Computed values

PBEsol predicts that V2NbC2 (space group C2/c) has a density of states within about 0.2 eV of the Fermi level of 0.548 states/eV per atom, a shear modulus (Hill average) of 134.2 GPa, a Young's modulus (Hill average) of 338.0 GPa, a Poisson's ratio (Hill average) of 0.259, a longitudinal speed of sound in a polycrystal of 7.894 km/s and a transverse speed of sound in a polycrystal of 4.503 km/s.
HSE06 gives half-Heusler ZrRhBi ((001)-plane biaxial strain: -1%) a calculated band gap of 1.34 eV.
PBEsol predicts that Hg2Zn3S2Te3 (space group R3m) has a volume of 26.8 Å³ per atom.
r2SCAN predicts that aluminum monoselenide (space group Pnnm) (remark: without LO-TO splitting) has a highest zone-center phonon frequency of 440 cm⁻¹.
r2SCAN predicts that ZrNi6Si4 (space group P-6m2) has a lattice constant a of 6.524 Å, a lattice constant c of 3.590 Å, a density of 6.975 g/cm³ and a mean distance to the nearest neighbour of 2.304 Å.
vdW-DF3-opt2 gives ScHfAu2 (space group Fm-3m) a calculated band gap of 0.00 eV.
r2SCAN predicts that B4 magnesium selenide has a density of 3.274 g/cm³, a mean distance to the nearest neighbour of 2.570 Å, a lattice constant a of 4.216 Å, a lattice constant c of 6.805 Å and a shortest distance from Mg to another atom of 2.570 Å. In experiments on it, a = 4.145, c = 6.723 Å (hexagonal). In experiments on MgSe (phase not stated), the density is 4.21 g/cm³.
HSE06 gives MnCo5 (space group P-62m) (remark: doubtful: it relaxed to a cell whose proportions differ from the given one's by over 8%) a formation energy of -0.03 eV per atom.
LDA gives Ba2Bi3 (space group Immm) a density of states within about 0.2 eV of the Fermi level of 0.478 states/eV per atom.
DD-RSH-CAM gives GaAl2PAs2 (space group I-4m2) a calculated band gap of 2.08 eV.
HSE06 gives AuPdSb (space group F-43m) a formation energy of -0.11 eV per atom.
r2SCAN+D3(BJ) predicts that Hf2SnS3Se3 (space group P3m1) (remark: without LO-TO splitting) has a highest zone-center phonon frequency of 350 cm⁻¹.